Simulation summary

formula	space group	case	method	remark	γ$_{surf}$ [J m⁻²]
orthorhombic YZr$_{5}$Zn$_{6}$(001) surface	Immm	14.1 Å thick film	HISS	doubtful: it includes the strain energy of another functional's geometry	1.9